First-principles data

Crystal, Space group, Functional, Remark, Result
alpha-ZnP2, #96, r2SCAN + spin-orbit coupling, -, intrinsic carrier concentration n_i at T = 900 K 9.6e+15 per cm³
TiCoRuAl, F-43m, HSE06 + spin-orbit coupling, -, intrinsic carrier concentration n_i at T = 600 K 8.1e+16 per cm³; intrinsic carrier concentration n_i at T = 900 K 2.1e+18 per cm³
vanadium molybdenum oxide (V2MoO8), #12, HSE06 + spin-orbit coupling, -, intrinsic carrier concentration n_i at T = 600 K 5.9e+16 per cm³; intrinsic carrier concentration n_i at T = 900 K 1.4e+18 per cm³
ScGeSe3, #36, r2SCAN + spin-orbit coupling, "The undoped crystal's own electrons and holes change the coefficient by 10 μV/K or more up to 10²¹ per cm³ at 300 K, up to 10²¹ at 600 K and up to 10²¹ at 900 K, and the second set's often at heavier doping and lower temperature too. Those values, of which some even have their sign reversed, hang on the overlap, and on giving electrons and holes the same relaxation time. r2SCAN can close a real gap. HSE06 gives these bands no gap", intrinsic carrier concentration n_i at T = 300 K 1.9e+21 per cm³; intrinsic carrier concentration n_i at T = 600 K 1.9e+21 per cm³; intrinsic carrier concentration n_i at T = 900 K 2e+21 per cm³
Ba4AsPO, #63, HSE06 + spin-orbit coupling, -, intrinsic carrier concentration n_i at T = 600 K 2.6e+14 per cm³; intrinsic carrier concentration n_i at T = 900 K 3.1e+16 per cm³
Ge3As2Te6, #166, r2SCAN + spin-orbit coupling, "The undoped crystal's own electrons and holes change the coefficient by 10 μV/K or more up to 10¹⁸ per cm³ at 300 K, up to 10¹⁹ at 600 K and up to 10²⁰ at 900 K, and the second set's often at heavier doping and lower temperature too. Those values hang on the gap, and on giving electrons and holes the same relaxation time. r2SCAN usually makes a gap too narrow", intrinsic carrier concentration n_i at T = 300 K 7.2e+17 per cm³; intrinsic carrier concentration n_i at T = 600 K 1.2e+19 per cm³; intrinsic carrier concentration n_i at T = 900 K 5.1e+19 per cm³
BiScS3, P21/m, HSE06 + spin-orbit coupling, -, intrinsic carrier concentration n_i at T = 900 K 2.3e+16 per cm³
Sc3AsTe3, #11, r2SCAN + spin-orbit coupling, "The undoped crystal's own electrons and holes change the coefficient by 10 μV/K or more up to 10²⁰ per cm³ at 300 K, up to 10²¹ at 600 K and up to 10²¹ at 900 K, and the second set's often at heavier doping and lower temperature too. Those values, of which some even have their sign reversed, hang on the overlap, and on giving electrons and holes the same relaxation time. r2SCAN can close a real gap", intrinsic carrier concentration n_i at T = 300 K 1.9e+20 per cm³; intrinsic carrier concentration n_i at T = 600 K 2.5e+20 per cm³; intrinsic carrier concentration n_i at T = 900 K 3.4e+20 per cm³
zirconium platinum germanide (ZrPtGe), #62, HSE06 + spin-orbit coupling, -, intrinsic carrier concentration n_i at T = 300 K 8.3e+19 per cm³; intrinsic carrier concentration n_i at T = 600 K 1.3e+20 per cm³; intrinsic carrier concentration n_i at T = 900 K 2.2e+20 per cm³
LaAg2BiS4, P2/m, HSE06 + spin-orbit coupling, -, intrinsic carrier concentration n_i at T = 600 K 1.8e+15 per cm³; intrinsic carrier concentration n_i at T = 900 K 1.3e+17 per cm³
Ba2Cu2TeSF2, #99, r2SCAN + spin-orbit coupling, -, intrinsic carrier concentration n_i at T = 900 K 1.1e+16 per cm³
Pd3Pb2S2, R-3m, r2SCAN + spin-orbit coupling, "The undoped crystal's own electrons and holes change the coefficient by 10 μV/K or more up to 10²¹ per cm³ at 300 K, up to 10²¹ at 600 K and up to 10²¹ at 900 K, and the second set's often at heavier doping and lower temperature too. Those values, of which some even have their sign reversed, hang on the overlap, and on giving electrons and holes the same relaxation time. r2SCAN can close a real gap", intrinsic carrier concentration n_i at T = 300 K 3.5e+20 per cm³; intrinsic carrier concentration n_i at T = 600 K 5.6e+20 per cm³; intrinsic carrier concentration n_i at T = 900 K 7.9e+20 per cm³
AgPSe3, C2/m, r2SCAN + spin-orbit coupling, "The undoped crystal's own electrons and holes change the coefficient by 10 μV/K or more up to 10¹⁹ per cm³ at 900 K, and the second set's often at heavier doping and lower temperature too. Those values hang on the gap, and on giving electrons and holes the same relaxation time. r2SCAN usually makes a gap too narrow. HSE06 gives these bands a gap of 1.53 eV", intrinsic carrier concentration n_i at T = 600 K 1.9e+16 per cm³; intrinsic carrier concentration n_i at T = 900 K 9.8e+17 per cm³
tin sulfide (SnS), #2, r2SCAN + spin-orbit coupling, "The undoped crystal's own electrons and holes change the coefficient by 10 μV/K or more up to 10¹⁸ per cm³ at 900 K, and the second set's often at heavier doping and lower temperature too. Those values hang on the gap, and on giving electrons and holes the same relaxation time. r2SCAN usually makes a gap too narrow. HSE06 gives these bands a gap of 0.99 eV", intrinsic carrier concentration n_i at T = 600 K 1.8e+16 per cm³; intrinsic carrier concentration n_i at T = 900 K 4.3e+17 per cm³
barium aluminum arsenide (BaAl2As2), #14, r2SCAN + spin-orbit coupling, "The undoped crystal's own electrons and holes change the coefficient by 10 μV/K or more up to 10¹⁸ per cm³ at 900 K, and the second set's often at heavier doping and lower temperature too. Those values hang on the gap, and on giving electrons and holes the same relaxation time. r2SCAN usually makes a gap too narrow. HSE06 gives these bands a gap of 1.51 eV", intrinsic carrier concentration n_i at T = 600 K 5.6e+14 per cm³; intrinsic carrier concentration n_i at T = 900 K 8e+16 per cm³
CoAuS2, P63/mmc, r2SCAN + spin-orbit coupling, "The undoped crystal's own electrons and holes change the coefficient by 10 μV/K or more up to 10¹⁹ per cm³ at 600 K and up to 10²⁰ at 900 K, and the second set's often at heavier doping and lower temperature too. Those values, of which some even have their sign reversed, hang on the gap, and on giving electrons and holes the same relaxation time. r2SCAN usually makes a gap too narrow. HSE06 gives these bands a gap of 1.17 eV", intrinsic carrier concentration n_i at T = 300 K 8.4e+15 per cm³; intrinsic carrier concentration n_i at T = 600 K 2.1e+18 per cm³; intrinsic carrier concentration n_i at T = 900 K 1.8e+19 per cm³
zirconium titanium palladium arsenide (Zr2TiPd4As4), #6, HSE06 + spin-orbit coupling, -, intrinsic carrier concentration n_i at T = 300 K 3.3e+20 per cm³; intrinsic carrier concentration n_i at T = 600 K 3.8e+20 per cm³; intrinsic carrier concentration n_i at T = 900 K 4.5e+20 per cm³
barium yttrium copper sulfide (Ba2YCu5S6), #12, HSE06 + spin-orbit coupling, -, intrinsic carrier concentration n_i at T = 900 K 1.3e+15 per cm³
Hg3CdTe4, Pmn21, r2SCAN + spin-orbit coupling, "The undoped crystal's own electrons and holes change the coefficient by 10 μV/K or more up to 10¹⁹ per cm³ at 300 K, up to 10¹⁹ at 600 K and up to 10²⁰ at 900 K, and the second set's often at heavier doping and lower temperature too. Those values, of which some even have their sign reversed, hang on the gap, and on giving electrons and holes the same relaxation time. r2SCAN can close a real gap", intrinsic carrier concentration n_i at T = 300 K 8.9e+17 per cm³; intrinsic carrier concentration n_i at T = 600 K 3.4e+18 per cm³; intrinsic carrier concentration n_i at T = 900 K 7.7e+18 per cm³
CdO, P3m1, r2SCAN + spin-orbit coupling, "The undoped crystal's own electrons and holes change the coefficient by 10 μV/K or more up to 10¹⁹ per cm³ at 300 K, up to 10²⁰ at 600 K and up to 10²⁰ at 900 K, and the second set's often at heavier doping and lower temperature too. Those values, of which some even have their sign reversed, hang on the gap, and on giving electrons and holes the same relaxation time. r2SCAN usually makes a gap too narrow. HSE06 gives these bands a gap of 1.04 eV", intrinsic carrier concentration n_i at T = 300 K 5.2e+17 per cm³; intrinsic carrier concentration n_i at T = 600 K 4.8e+18 per cm³; intrinsic carrier concentration n_i at T = 900 K 1.5e+19 per cm³
Ca4BiAsO, #107, HSE06 + spin-orbit coupling, -, intrinsic carrier concentration n_i at T = 600 K 6.2e+13 per cm³; intrinsic carrier concentration n_i at T = 900 K 9.2e+15 per cm³
hafnium zirconium sulfide (HfZr3S8), #166, HSE06 + spin-orbit coupling, -, intrinsic carrier concentration n_i at T = 900 K 1e+16 per cm³
Ag2CuSbSe4, #121, r2SCAN + spin-orbit coupling, "The undoped crystal's own electrons and holes change the coefficient by 10 μV/K or more up to 10²⁰ per cm³ at 300 K, up to 10²¹ at 600 K and up to 10²¹ at 900 K, and the second set's often at heavier doping and lower temperature too. Those values hang on the overlap, and on giving electrons and holes the same relaxation time. r2SCAN can close a real gap", intrinsic carrier concentration n_i at T = 300 K 1.7e+20 per cm³; intrinsic carrier concentration n_i at T = 600 K 2.3e+20 per cm³; intrinsic carrier concentration n_i at T = 900 K 3.4e+20 per cm³
EuGe2-type BaSi2, -, r2SCAN + spin-orbit coupling, "The undoped crystal's own electrons and holes change the coefficient by 10 μV/K or more up to 10²¹ per cm³ at 300 K, up to 10²¹ at 600 K and up to 10²¹ at 900 K, and the second set's often at heavier doping and lower temperature too. Those values, of which some even have their sign reversed, hang on the overlap, and on giving electrons and holes the same relaxation time. r2SCAN can close a real gap. HSE06 gives these bands no gap", intrinsic carrier concentration n_i at T = 300 K 1.6e+21 per cm³; intrinsic carrier concentration n_i at T = 600 K 1.7e+21 per cm³; intrinsic carrier concentration n_i at T = 900 K 1.7e+21 per cm³